| Crystal | Symmetry | Case | Method | Remark | Result |
|---|---|---|---|---|---|
| amorphous indium zinc oxide with an atomic In:Zn ratio of 1:2 | - | O atom (bonded to 2 In and 2 Zn; 3.26 Å from the defect) at an O vacancy holding two H (charge 0; as two H on metals; the missing O was bonded to 2 In and 1 Zn; nearest metals Zn at 1.8 Å, In at 1.9 Å, In at 2.4 Å, In at 3.1 Å and Zn at 3.6 Å) | HSE06 on r2SCAN geometries | such values missed their lab check; a learned potential made the glass | quadrupole coupling C_Q of ¹⁷O 1.20 MHz |
| bixbyite indium oxide | Ia-3 | indium–oxygen divacancy (V_In–V_O), In sublattice position coordinated by 6 O atoms, mean separation 2.19 Å, total spin magnetization 1 μB (charge state 0), 0 μB (charge state -1) | DD-r2SCAN + one-dimensional multiphonon theory with HSE06 coupling | one charge is never the lowest (negative U); the host also self-traps holes; from an extrapolated curve; such values missed their lab check badly, and real capture can be far faster | direct multiphonon capture cross-section at 300 K (hole capture at charge -1) 1.3e-15 cm² |
| hydroxylated α-Al2O3(1-102), with 4.1 terminal OH and 4.1 bridging OH per nm², after adsorbing 6.6 HCl per nm² | - | removal of one surface atom as H2O(g), 1.22 nm² slab cell | RPBE//r2SCAN+rVV10 | not checked against measurements; a rebuilt layer, which a real surface needn't reach; an upper bound; the starting surface has a lower form | removal energy (at the easiest site found, with any ligands taken from the surface) 0.04 eV |
| elementary step HCHO* → HCO* + H* over Mo(110) in the presence of 1.7 adsorbed PhEt molecules per nm² | - | 1.75 nm² cell, PhEt: ethylbenzene | harmonic transition-state theory on r2SCAN+rVV10//rev-vdW-DF2 | the same calculation in rev-vdW-DF2 missed its lab check on clean surfaces' barriers; the search may have missed a lower arrangement of the layer; any barrier to entering the layer is left out | log10 of the reaction probability per collision from the gas (300 °C, if the layer doesn't block it) 0.0 |